Simulation summary

## triclinic BaSSeSr2Te (space group P1, triclinic), periodic 1/1 multilayer
DFT (r2SCAN) results
remark: doubtful
electron effective mass: 0.41 m_0